Relaxed structures from a DFT study of Mg on Hf's site near the interface of amorphous HfO2 on amorphous InGaZn4O7

They can include metastable forms and reference structures, such as a clean host or a free molecule. Learned potentials proposed many of the starting structures, and made any amorphous part.

A periodic cell (Ga11Hf39In11MgO157Zn44, charge -2), relaxed in r2SCAN:
263
Lattice="11 0 0 0 11 0 0 0 26.5684" pbc="T T T"
O 4.399 8.62 0.154
O 10.972 7.111 0.55
O 2.964 6.485 0.679
In 1.468 2.505 0.843
O 6.789 8.95 0.909
O 9.731 9.484 0.866
Zn 0.17 10.769 1.05
Zn 7.358 7.085 1.102
O 6.186 5.526 1.322
Zn 5.925 1.776 1.421
O 1.311 4.47 1.471
Zn 2.875 8.36 1.473
O 1.874 9.954 1.503
O 5.187 10.965 1.517
In 8.005 10.485 1.595
O 10.865 1.562 2.025
Zn 4.442 6.007 1.974
Zn 3.346 0.054 2.144
Zn 10.16 7.913 2.17
O 7.814 1.418 2.321
O 2.639 1.85 2.47
Zn 5.559 9.12 2.503
O 5.416 3.21 2.589
O 8.906 4.104 2.686
Zn 6.932 4.346 2.704
Ga 9.309 2.342 2.789
O 8.434 7.229 2.76
O 4.26 7.785 2.889
Zn 1.49 5.164 3.214
O 3.473 5.4 3.611
O 0.127 6.489 3.63
O 7.059 9.938 3.578
Zn 1 1.83 3.705
In 3.754 3.192 3.749
O 10.275 9.167 3.889
O 4.011 10.564 3.993
In 9.035 5.716 4.118
Zn 5.807 0.225 4.382
O 1.732 3.517 4.43
O 9.98 1.86 4.521
O 7.087 4.863 4.627
Ga 3.631 7.024 4.615
O 2.203 8.341 4.558
Zn 8.236 8.764 4.568
Ga 0.413 7.94 4.737
Zn 10.181 10.924 4.743
O 5.041 2.034 5.041
O 1.287 0.28 5.062
Ga 2.761 10.02 5.154
Zn 6.387 3.332 5.483
O 8.262 7.185 5.663
O 5.058 7.362 5.725
O 10.044 4.953 5.843
Zn 1.046 4.7 5.899
Zn 9.574 3.059 6.112
Zn 6.524 6.117 6.109
O 8.888 10.313 6.063
O 2.402 6.09 6.241
O 6.046 10.818 6.372
O 0.078 7.883 6.53
Ga 1.196 1.358 6.608
O 7.785 2.397 6.707
Zn 4.721 1.262 6.793
Zn 5.369 8.97 6.766
Ga 7.729 0.472 6.942
O 0.494 3.013 6.889
O 5.329 4.47 6.862
O 3.326 9.473 6.86
O 2.865 1.103 7.331
In 9.446 6.57 7.328
Zn 10.275 9.542 7.383
Zn 3.713 5.301 7.484
Zn 2.005 7.669 7.508
O 10.992 0.38 7.604
O 7.586 5.532 7.959
In 6.55 3.65 8.43
O 6.338 8.35 8.369
Ga 2.655 10.456 8.438
O 5.232 1.99 8.517
O 1.329 9.154 8.637
O 7.846 0.277 8.732
Zn 0.63 3.858 8.7
O 10.613 5.496 8.709
O 9.388 8.362 8.716
O 3.472 6.926 8.845
O 2.594 4.146 8.856
Zn 3.283 2.354 9.202
Ga 0.171 0.923 9.372
Zn 4.631 8.393 9.501
In 6.742 6.474 9.625
O 4.104 10.245 9.614
O 1.988 0.801 9.721
O 10.605 2.593 9.754
In 7.71 9.399 9.773
Zn 5.489 0.665 9.919
O 5.327 4.899 9.989
In 10.963 8.887 10.279
O 10.105 10.83 10.326
Zn 8.244 1.371 10.372
O 7.344 3.137 10.407
In 3.273 5.503 10.43
Ga 10.283 5.836 10.466
O 8.435 6.089 10.889
O 0.592 7.011 10.934
O 6.051 7.998 10.88
O 4.103 2.044 11.007
O 6.875 0.01 11.074
Zn 5.552 3.378 11.37
O 8.928 8.86 11.475
In 3.014 0.026 11.61
Zn 10.843 2.566 11.731
Zn 8.428 4.236 11.654
O 10.433 4.485 11.738
O 1.525 9.576 11.667
O 2.289 4.563 12.043
O 3.748 6.823 12.112
Zn 2.085 7.837 12.072
O 9.097 1.622 12.235
Zn 9.478 10.637 12.184
O 1.195 1.452 12.494
Zn 2.731 2.672 12.53
Zn 8.256 7.397 12.532
O 4.598 9.765 12.486
Ga 5.125 7.996 12.591
Zn 6.25 10.819 12.915
O 5.175 4.053 13.142
Zn 0.63 5.345 13.113
O 6.505 7.052 13.44
O 3.775 0.968 13.466
O 8.196 4.119 13.581
Zn 3.495 5.13 13.601
O 6.51 1.647 13.733
O 1.363 7.143 13.712
Ga 8.246 2.274 13.795
O 9.511 6.722 13.874
O 10.196 10.046 13.858
Zn 0.852 0.251 13.999
Zn 6.497 5.093 14.035
Zn 10.743 8.184 14.209
O 7.102 9.626 14.251
O 2.985 3.277 14.416
Zn 4.038 10.34 14.607
Hf 4.781 2.304 14.686
O 0.019 4.339 14.693
O 4.488 8.329 14.696
O 2.1 9.887 14.884
O 9.218 1.483 15.122
Mg 1.294 2.997 15.338
Hf 9.376 5.282 15.318
Hf 2.511 7.843 15.348
Hf 8.682 10.361 15.328
O 3.145 5.915 15.382
Hf 6.49 7.864 15.512
O 7.293 5.934 15.638
O 0.944 1.126 15.745
O 5.226 3.871 15.99
O 4.763 0.766 16.055
O 0.591 7.954 16.073
O 8.424 8.4 16.11
O 8.285 3.809 16.245
O 7.543 0.47 16.587
O 10.228 10.065 16.564
Hf 1.267 10.462 16.863
Hf 3.538 4.824 17.044
O 5.34 6.572 17.002
O 5.851 9.125 16.998
O 2.036 3.532 17.062
O 9.821 6.079 17.146
Hf 8.809 2.082 17.157
O 2.864 8.798 17.162
Hf 6.674 4.715 17.368
Hf 10.076 8.1 17.394
Hf 5.841 0.096 17.667
O 10.298 3.553 18.089
O 1.99 0.755 18.165
Hf 4.442 7.968 18.166
O 10.17 1.053 18.301
O 7.292 2.825 18.288
O 3.023 6.253 18.407
Hf 0.989 2.402 18.533
O 4.93 4.262 18.499
O 0.309 9.427 18.609
O 7.693 5.835 18.766
O 8.764 8.667 18.919
O 7.467 0.235 19.047
O 4.699 9.904 18.958
O 5.112 1.51 19.232
Hf 9.592 5.144 19.188
O 0.327 6.858 19.372
O 2.281 3.767 19.545
Hf 9.366 10.622 19.546
O 5.623 7.446 19.819
Hf 4.211 3.244 20.09
Hf 1.863 5.683 20.153
Hf 7.211 1.974 20.277
Hf 7.659 7.686 20.278
Hf 1.048 8.766 20.339
O 8.641 3.638 20.369
O 0.602 1.988 20.536
O 2.388 10.309 20.564
Hf 4.355 10.963 20.574
O 2.724 7.604 20.714
O 8.973 1.115 20.846
O 10.917 4.695 20.774
O 8.978 6.416 20.956
O 10.868 10.329 21.046
O 5.923 3.397 21.133
O 3.355 1.657 21.213
O 3.687 5.125 21.233
O 8.346 9.507 21.301
O 6.167 0.518 21.447
Hf 9.993 2.741 21.57
Hf 4.698 7.316 21.656
Hf 1.583 0.722 21.82
O 4.716 9.422 21.887
O 10.968 7.977 22.063
O 6.709 7.96 22.157
O 1.427 5.917 22.339
Hf 10.23 5.893 22.478
O 7.913 2.525 22.704
O 5.794 5.862 22.691
Hf 6.597 10.018 22.699
Hf 9.888 9.851 22.837
O 10.849 1.147 22.954
O 1.796 3.278 22.977
Hf 6.58 4.038 22.983
O 1.639 9.733 23.012
O 10.339 3.924 23.218
Hf 3.02 4.702 23.159
O 3.604 7.256 23.381
Hf 1.578 7.72 23.425
O 8.311 5.461 23.462
O 4.662 3.469 23.647
O 8.288 10.858 23.575
O 2.356 1 23.792
O 8.858 8.23 23.772
Hf 7.118 7.057 24.09
O 5.739 0.586 24.25
Hf 0.572 2.472 24.468
O 0.009 6.721 24.48
O 6.069 8.873 24.513
Hf 7.79 1.487 24.664
O 10.778 9.673 24.742
Hf 4.071 1.871 24.851
Zn 9.163 4.122 24.905
O 2.515 5.645 24.897
O 7.199 3.557 24.995
Hf 1.84 10.427 24.999
O 9.57 2.083 25.126
O 5.614 6.114 25.285
O 2.165 8.406 25.265
Hf 3.927 7.164 25.488
O 2.414 2.893 25.6
Hf 9.873 8.08 25.632
O 0.008 4.1 25.749
O 3.671 0.01 25.76
O 8.209 6.986 25.909
O 0.828 0.869 26.062
Hf 5.575 10.176 26.06
O 7.302 0.378 26.333
Zn 5.914 4.384 26.268
O 5.111 2.59 26.387
Hf 1.114 5.64 26.402

A periodic cell (Ga11Hf39In11MgO157Zn44, charge -1, net moment 1 μB), relaxed in r2SCAN:
263
Lattice="11 0 0 0 11 0 0 0 26.5684" pbc="T T T"
O 4.37 8.607 0.154
O 10.942 7.1 0.546
O 2.932 6.473 0.672
In 1.444 2.489 0.832
O 6.767 8.952 0.904
O 9.71 9.479 0.854
Zn 0.162 10.754 1.041
Zn 7.333 7.089 1.104
O 6.167 5.529 1.324
Zn 5.902 1.77 1.403
O 1.272 4.454 1.469
Zn 2.843 8.351 1.466
O 5.151 10.961 1.519
O 1.836 9.936 1.57
In 7.985 10.494 1.571
O 10.848 1.549 2.023
Zn 4.418 6.012 1.965
Zn 3.315 0.046 2.16
Zn 10.16 7.913 2.165
O 7.798 1.418 2.317
O 2.614 1.849 2.466
Zn 5.531 9.125 2.49
O 5.409 3.203 2.583
O 8.897 4.106 2.679
Zn 6.92 4.346 2.698
Ga 9.295 2.341 2.777
O 8.421 7.24 2.775
O 4.239 7.786 2.886
Zn 1.468 5.154 3.212
O 3.45 5.399 3.605
O 0.114 6.492 3.643
O 7.041 9.938 3.571
Zn 0.984 1.823 3.711
In 3.735 3.195 3.728
O 10.254 9.159 3.898
O 3.986 10.581 4.014
In 9.044 5.699 4.118
Zn 5.789 0.228 4.372
O 1.718 3.508 4.442
Zn 8.206 8.678 4.447
O 9.96 1.866 4.517
O 7.09 4.87 4.623
Ga 3.619 7.024 4.609
O 2.19 8.338 4.57
Zn 10.144 10.925 4.713
Ga 0.402 7.943 4.755
O 5.026 2.051 5.034
O 1.26 0.282 5.093
Ga 2.735 10.019 5.164
Zn 6.367 3.35 5.472
O 8.283 7.186 5.664
O 5.055 7.363 5.711
Zn 1.054 4.678 5.919
O 10.054 4.953 5.857
Zn 9.566 3.062 6.106
Zn 6.535 6.131 6.102
O 8.898 10.375 6.094
O 2.391 6.084 6.253
O 6.013 10.839 6.373
Ga 1.174 1.346 6.643
O 0.094 7.925 6.563
O 7.771 2.409 6.725
Zn 5.369 8.974 6.737
Zn 4.677 1.296 6.772
Ga 7.697 0.49 6.925
O 0.463 2.997 6.933
O 5.346 4.484 6.871
O 3.304 9.473 6.871
In 9.474 6.567 7.327
O 2.849 1.112 7.376
Zn 10.22 9.566 7.365
Zn 3.715 5.295 7.482
Zn 2.007 7.666 7.536
O 0.064 0.33 7.71
O 7.628 5.516 7.949
O 6.356 8.332 8.329
In 6.574 3.642 8.417
O 5.222 2.005 8.516
Ga 2.681 10.456 8.452
O 7.707 0.266 8.738
Zn 0.642 3.871 8.739
O 10.66 5.539 8.742
O 9.401 8.387 8.73
O 3.495 6.896 8.832
O 1.44 9.109 8.792
O 2.608 4.145 8.873
Zn 3.316 2.362 9.239
Zn 4.652 8.345 9.448
Ga 0.245 0.93 9.459
Zn 5.773 0.522 9.614
In 6.762 6.437 9.602
O 4.216 10.246 9.561
O 2.057 0.771 9.811
In 7.714 9.335 9.79
O 10.713 2.598 9.878
O 5.351 4.883 9.997
In 10.942 8.938 10.291
Zn 8.291 1.368 10.418
O 7.379 3.124 10.397
In 3.297 5.495 10.445
O 10.102 10.87 10.38
Ga 10.306 5.89 10.494
O 6.102 7.981 10.837
O 8.444 6.099 10.889
O 0.578 7.108 10.999
O 4.036 2.129 11.077
O 6.939 10.988 11.094
Zn 5.576 3.349 11.363
In 3.344 0.012 11.516
O 8.945 8.842 11.488
Zn 8.443 4.245 11.656
O 10.445 4.544 11.757
Zn 10.825 2.616 11.872
O 1.6 9.791 11.873
O 3.724 6.925 12.02
O 2.305 4.597 12.083
Zn 2.074 7.941 12.094
Zn 9.348 10.623 12.227
O 9.09 1.612 12.283
Zn 2.707 2.638 12.536
Zn 8.268 7.375 12.549
Ga 5.17 7.97 12.532
O 4.728 9.74 12.471
Zn 6.318 10.821 12.943
O 1.023 1.762 13.077
O 5.209 4.052 13.135
Zn 0.657 5.375 13.138
O 6.497 7.046 13.443
O 3.796 0.911 13.463
Zn 1.011 10.876 13.539
O 8.218 4.11 13.585
Zn 3.516 5.063 13.625
O 1.364 7.205 13.727
O 6.551 1.635 13.767
Ga 8.284 2.273 13.858
O 9.502 6.699 13.897
O 10.194 10.006 13.853
Zn 6.51 5.08 14.053
Zn 10.704 8.148 14.288
O 7.148 9.607 14.259
O 3.036 3.239 14.425
Hf 4.811 2.297 14.692
O 0.031 4.343 14.686
O 4.463 8.374 14.712
Zn 4.043 10.355 14.679
O 2.051 9.964 14.949
Mg 1.247 2.847 15.136
O 9.282 1.475 15.176
Hf 9.373 5.234 15.319
Hf 2.545 7.819 15.339
Hf 8.706 10.36 15.349
O 3.161 5.913 15.357
Hf 6.501 7.863 15.522
O 7.296 5.93 15.641
O 5.227 3.863 15.982
O 4.756 0.766 16.064
O 0.619 7.989 16.124
O 8.429 8.387 16.13
O 8.252 3.775 16.238
O 0.914 1.265 16.339
O 7.526 0.464 16.578
O 10.231 10.04 16.584
O 1.971 3.552 16.934
Hf 1.247 10.293 16.904
Hf 3.493 4.788 17.031
O 5.344 6.579 16.992
O 5.853 9.121 17
O 9.821 6.05 17.141
Hf 8.763 2.064 17.209
O 2.877 8.791 17.153
Hf 6.651 4.714 17.371
Hf 10.059 8.049 17.431
Hf 5.831 0.089 17.681
O 2.107 0.674 18.141
O 10.263 3.535 18.088
Hf 4.445 7.946 18.17
O 10.114 1.028 18.343
Hf 0.948 2.38 18.348
O 7.264 2.849 18.32
O 2.993 6.25 18.366
O 4.899 4.258 18.475
O 0.331 9.381 18.617
O 7.682 5.844 18.763
O 8.755 8.658 18.929
O 7.449 0.263 19.05
O 4.705 9.884 18.964
O 5.084 1.498 19.223
Hf 9.569 5.133 19.195
O 2.259 3.755 19.411
O 0.281 6.843 19.357
Hf 9.324 10.619 19.576
O 5.604 7.421 19.821
Hf 4.17 3.233 20.063
Hf 1.838 5.653 20.111
Hf 7.188 1.987 20.328
Hf 7.636 7.669 20.283
O 0.616 1.961 20.442
O 8.637 3.631 20.383
Hf 1.032 8.74 20.369
O 2.361 10.318 20.501
Hf 4.339 10.959 20.566
O 2.708 7.582 20.679
O 10.921 4.676 20.751
O 8.954 1.112 20.879
O 8.957 6.396 20.955
O 10.844 10.313 21.043
O 5.878 3.416 21.114
O 3.334 1.653 21.195
O 3.617 5.073 21.206
O 8.31 9.499 21.3
O 6.139 0.505 21.448
Hf 10.047 2.726 21.511
Hf 4.665 7.324 21.659
Hf 1.561 0.722 21.779
O 4.68 9.416 21.884
O 10.928 7.964 22.067
O 6.68 7.953 22.156
O 1.39 5.915 22.327
Hf 10.2 5.869 22.477
O 7.798 2.493 22.689
O 5.739 5.863 22.679
Hf 6.56 10.009 22.709
Hf 9.846 9.84 22.827
O 10.835 1.15 22.915
O 1.739 3.265 22.943
Hf 6.524 4.037 22.983
O 1.645 9.704 22.965
Hf 2.966 4.687 23.144
O 10.29 3.902 23.186
O 3.559 7.246 23.371
Hf 1.533 7.704 23.436
O 8.268 5.454 23.458
O 4.612 3.461 23.639
O 8.254 10.846 23.576
O 2.336 0.993 23.762
O 8.816 8.23 23.776
Hf 7.084 7.048 24.092
O 5.697 0.567 24.244
Hf 0.53 2.46 24.453
O 10.96 6.701 24.478
O 6.025 8.861 24.512
Hf 7.744 1.489 24.641
O 10.769 9.648 24.706
Hf 4.036 1.863 24.845
Zn 9.123 4.113 24.891
O 2.467 5.643 24.884
O 7.164 3.555 24.994
Hf 1.817 10.422 24.956
O 9.535 2.068 25.092
O 5.579 6.103 25.28
O 2.138 8.406 25.264
Hf 3.892 7.155 25.482
O 2.37 2.888 25.579
Hf 9.84 8.074 25.626
O 10.966 4.09 25.729
O 3.629 0.002 25.758
O 8.178 6.981 25.911
O 0.801 0.848 26.043
Hf 5.535 10.17 26.058
O 7.252 0.39 26.328
Zn 5.883 4.38 26.272
O 5.067 2.59 26.382
Hf 1.076 5.622 26.398

A periodic cell (Ga11Hf39In11MgO157Zn44), relaxed in r2SCAN:
263
Lattice="11 0 0 0 11 0 0 0 26.5684" pbc="T T T"
O 4.385 8.605 0.152
O 10.942 7.109 0.554
O 2.94 6.475 0.674
In 1.442 2.507 0.842
O 6.763 8.953 0.924
O 9.71 9.484 0.866
Zn 0.151 10.77 1.043
Zn 7.336 7.094 1.114
O 6.167 5.537 1.32
Zn 5.899 1.778 1.433
O 1.27 4.469 1.481
Zn 2.854 8.357 1.471
O 1.856 9.955 1.482
O 5.16 10.968 1.515
In 7.983 10.495 1.59
O 10.841 1.56 2.021
Zn 4.42 6.012 1.98
Zn 3.316 0.056 2.148
Zn 10.157 7.917 2.18
O 7.793 1.433 2.298
O 2.612 1.853 2.467
Zn 5.523 9.13 2.51
O 5.388 3.228 2.576
O 8.884 4.12 2.682
Zn 6.909 4.357 2.707
Ga 9.286 2.356 2.773
O 8.413 7.251 2.784
O 4.228 7.79 2.892
Zn 1.46 5.169 3.225
O 3.444 5.402 3.607
O 7.029 9.953 3.58
Zn 0.975 1.831 3.709
In 3.723 3.201 3.737
O 0.101 6.503 3.658
O 10.243 9.168 3.913
O 3.969 10.584 4.006
In 9.03 5.708 4.127
Zn 5.766 0.212 4.407
O 1.705 3.512 4.441
O 9.944 1.879 4.512
Zn 8.191 8.691 4.46
O 7.072 4.886 4.627
Ga 3.593 7.024 4.625
O 2.175 8.354 4.563
Zn 10.126 10.942 4.703
Ga 0.392 7.952 4.774
O 5.022 2.059 5.033
O 1.249 0.294 5.083
Ga 2.72 10.03 5.166
Zn 6.357 3.364 5.485
O 8.268 7.199 5.673
O 5.029 7.379 5.726
Zn 1.035 4.681 5.913
O 10.034 4.958 5.87
Zn 9.547 3.061 6.108
Zn 6.511 6.15 6.104
O 8.855 10.405 6.074
O 2.367 6.094 6.214
O 5.968 10.836 6.407
Ga 1.169 1.349 6.635
O 0.086 7.951 6.587
O 7.749 2.424 6.732
Zn 4.661 1.327 6.778
Zn 5.297 8.958 6.829
Ga 7.655 0.506 6.928
O 0.446 2.995 6.93
O 5.331 4.494 6.879
O 3.255 9.485 6.888
In 9.452 6.568 7.331
Zn 10.148 9.583 7.325
O 2.84 1.126 7.381
Zn 3.702 5.33 7.457
Zn 1.997 7.691 7.543
O 0.08 0.299 7.698
O 7.602 5.549 7.973
In 6.558 3.681 8.436
O 6.255 8.345 8.425
O 5.197 2.042 8.527
Ga 2.664 10.473 8.476
O 7.683 0.281 8.739
Zn 0.616 3.894 8.724
O 10.674 5.588 8.747
O 9.329 8.413 8.705
O 3.479 6.898 8.752
O 2.575 4.172 8.9
O 1.467 9.104 8.88
Zn 3.294 2.395 9.234
Ga 0.233 0.945 9.433
Zn 5.741 0.542 9.595
In 6.74 6.5 9.624
O 4.184 10.259 9.624
Zn 4.544 8.317 9.669
O 2.04 0.812 9.809
O 10.645 2.607 9.819
In 7.662 9.373 9.832
O 5.337 4.944 10.05
In 10.843 8.928 10.211
Zn 8.272 1.375 10.42
O 7.358 3.145 10.411
In 3.269 5.577 10.42
O 10.093 10.893 10.36
Ga 10.307 5.924 10.499
O 8.451 6.12 10.888
O 6.205 8.057 10.942
O 0.537 7.173 11.034
O 6.894 0.037 11.083
O 4.02 2.166 11.09
Zn 5.56 3.393 11.377
In 3.331 0.061 11.526
O 8.966 8.892 11.5
Zn 8.454 4.27 11.631
O 3.702 7.371 11.579
O 10.487 4.559 11.733
Zn 10.773 2.62 11.798
O 1.578 9.973 12.046
Zn 1.987 8.09 12.122
O 2.427 4.722 12.153
Zn 9.528 10.643 12.25
O 9.082 1.599 12.281
Zn 2.713 2.705 12.488
Zn 8.269 7.414 12.541
Ga 5.157 8.022 12.59
O 4.758 9.845 12.605
Zn 6.45 10.82 12.941
O 1.027 1.831 12.962
Zn 0.675 5.367 13.136
O 5.205 4.026 13.194
O 6.503 7.019 13.424
O 3.681 0.932 13.504
O 8.238 4.102 13.555
O 1.439 7.147 13.71
Zn 1.132 0.013 13.763
O 6.54 1.628 13.789
Zn 3.534 4.954 13.793
Ga 8.279 2.27 13.855
O 9.513 6.701 13.895
O 10.253 9.994 13.895
Zn 6.55 5.086 13.987
Zn 10.754 8.125 14.262
O 7.182 9.566 14.256
O 2.996 3.155 14.412
O 4.483 8.195 14.622
Zn 4.112 10.252 14.584
Hf 4.807 2.235 14.729
O 0.022 4.323 14.666
O 2.202 9.734 14.852
Mg 1.168 2.751 15.054
O 9.267 1.47 15.173
Hf 9.377 5.223 15.312
Hf 2.562 7.693 15.384
Hf 8.74 10.328 15.356
O 3.103 5.758 15.479
Hf 6.535 7.818 15.523
O 1.066 0.846 15.567
O 7.287 5.884 15.62
O 4.762 0.649 16.015
O 5.107 3.763 16.065
O 0.634 7.95 16.108
O 8.442 8.349 16.14
O 8.228 3.758 16.218
O 7.524 0.433 16.56
O 10.236 9.995 16.615
Hf 1.292 10.253 16.812
O 1.858 3.335 16.884
O 5.388 6.566 17.002
O 5.832 9.092 16.966
O 9.831 6.023 17.135
O 2.905 8.755 17.141
Hf 8.737 2.057 17.19
Hf 3.371 4.608 17.164
Hf 6.618 4.71 17.362
Hf 10.086 8.024 17.445
Hf 5.84 0.044 17.665
O 1.923 0.694 18.017
O 10.236 3.514 18.088
Hf 4.462 7.904 18.176
O 10.151 1.03 18.276
O 7.246 2.835 18.312
O 2.977 6.226 18.356
Hf 0.914 2.353 18.466
O 4.898 4.252 18.522
O 0.337 9.373 18.622
O 7.68 5.805 18.748
O 8.763 8.642 18.925
O 7.479 0.245 19.02
O 4.728 9.851 18.97
O 5.08 1.474 19.209
Hf 9.563 5.111 19.188
O 2.317 3.79 19.297
O 0.289 6.836 19.349
Hf 9.362 10.598 19.543
O 5.624 7.401 19.828
Hf 4.193 3.221 20.106
Hf 1.843 5.666 20.117
Hf 7.206 1.967 20.292
Hf 7.652 7.67 20.293
O 8.633 3.625 20.384
Hf 1.052 8.752 20.36
O 0.631 1.986 20.499
O 2.378 10.315 20.518
Hf 4.352 10.948 20.558
O 10.934 4.663 20.748
O 2.733 7.572 20.66
O 8.98 1.109 20.831
O 8.963 6.385 20.958
O 10.865 10.323 21.041
O 5.906 3.385 21.123
O 3.339 1.646 21.2
O 3.61 5.033 21.211
O 8.338 9.498 21.289
O 6.16 0.5 21.431
Hf 10.014 2.727 21.551
Hf 4.685 7.338 21.665
Hf 1.574 0.707 21.816
O 4.694 9.418 21.892
O 10.946 7.969 22.063
O 6.697 7.964 22.161
O 1.402 5.92 22.327
Hf 10.219 5.879 22.478
O 7.872 2.509 22.692
O 5.77 5.858 22.657
Hf 6.582 10.017 22.709
Hf 9.871 9.838 22.83
O 10.84 1.146 22.935
O 1.759 3.265 22.967
Hf 6.552 4.035 22.975
O 1.648 9.714 22.986
O 10.315 3.916 23.201
Hf 2.982 4.692 23.159
O 3.57 7.229 23.368
Hf 1.544 7.706 23.445
O 8.288 5.45 23.474
O 4.634 3.467 23.638
O 8.277 10.855 23.565
O 2.349 0.992 23.779
O 8.833 8.232 23.774
Hf 7.099 7.056 24.097
O 5.724 0.579 24.233
Hf 0.555 2.46 24.47
O 10.97 6.709 24.481
O 6.045 8.866 24.51
Hf 7.757 1.475 24.656
O 10.78 9.652 24.72
Hf 4.057 1.867 24.846
Zn 9.141 4.106 24.89
O 2.47 5.646 24.891
O 7.179 3.547 24.99
Hf 1.833 10.421 24.991
O 9.546 2.088 25.11
O 5.591 6.097 25.267
O 2.156 8.403 25.266
Hf 3.902 7.148 25.489
O 2.403 2.885 25.597
Hf 9.847 8.083 25.637
O 10.992 4.087 25.739
O 3.658 0.009 25.754
O 8.177 6.997 25.916
O 0.805 0.865 26.043
Hf 5.552 10.165 26.064
O 7.286 0.358 26.316
Zn 5.904 4.388 26.273
O 5.118 2.587 26.377
Hf 1.084 5.634 26.412
